a shorted capacitor of tetragonal (P4mm) PbTiO3 (001) between Ni-ended NiAl(001) electrodes, 17 cation planes thick, ending in TiO2, CsCl-type NiAl strained to fit the film, abrupt single-domain model, at the interface that the polarization points away from by r²SCAN+rVV10 (remark: not checked against measurements) → area-normalised count of contacts from film oxygen to electrode nickel 13.3 per nm², shortest distance from a film oxygen atom to an electrode nickel atom 1.89 Å, average length of interfacial contacts between O atoms of the film and Ni atoms of the electrode 1.89 Å, area-normalised count of contacts from film titanium to electrode nickel 26.6 per nm², shortest distance from a film titanium atom to an electrode nickel atom 2.91 Å, average length of interfacial contacts between Ti atoms of the film and Ni atoms of the electrode 2.91 Å
short-circuited metal-ferroelectric-metal stack of orthorhombic Pca2_1 HfO₂(001) with NiO₂-terminated LaNiO₃(001) on both sides, 8 cation planes thick, cubic perovskite LaNiO3 strained to fit the film, abrupt single-domain model, polarization counted from cubic fluorite, at the interface that the polarization points toward by r²SCAN+rVV10 (remark: not checked against measurements; the electrode is strained by up to 6.6%; an electrode reconstructed) → area-normalised count of contacts from film oxygen to electrode nickel 7.6 per nm², shortest distance from a film oxygen atom to an electrode nickel atom 1.85 Å, average length of interfacial contacts between O atoms of the film and Ni atoms of the electrode 1.85 Å, area-normalised count of contacts from film hafnium to electrode oxygen 22.9 per nm², shortest distance from a film hafnium atom to an electrode oxygen atom 2.25 Å, average length of interfacial contacts between Hf atoms of the film and O atoms of the electrode 2.33 Å
a shorted capacitor of tetragonal (P4mm) BaTiO3 (001) between Ni-ended NiAl(001) electrodes, 17 cation planes thick, ending in BaO, CsCl-type NiAl strained to fit the film, abrupt single-domain model, at the interface that the polarization points away from by r²SCAN+rVV10 (remark: not checked against measurements) → area-normalised count of contacts from film oxygen to electrode nickel 6.4 per nm², shortest distance from a film oxygen atom to an electrode nickel atom 1.94 Å, average length of interfacial contacts between O atoms of the film and Ni atoms of the electrode 1.94 Å, area-normalised count of contacts from film barium to electrode nickel 31.8 per nm², shortest distance from a film barium atom to an electrode nickel atom 2.61 Å, average length of interfacial contacts between Ba atoms of the film and Ni atoms of the electrode 3.39 Å
NiAl(001)/KNbO₃(001)/NiAl(001) capacitor (P4mm film, Ni-terminated electrodes) under short-circuit boundary conditions, 17 cation planes thick, ending in NbO2, CsCl-type NiAl strained to fit the film, abrupt single-domain model, at the interface that the polarization points toward by r²SCAN+rVV10 (remark: not checked against measurements) → area-normalised count of contacts from film oxygen to electrode nickel 12.7 per nm², shortest distance from a film oxygen atom to an electrode nickel atom 1.91 Å, average length of interfacial contacts between O atoms of the film and Ni atoms of the electrode 1.91 Å, area-normalised count of contacts from film niobium to electrode nickel 25.4 per nm², shortest distance from a film niobium atom to an electrode nickel atom 2.73 Å, average length of interfacial contacts between Nb atoms of the film and Ni atoms of the electrode 2.73 Å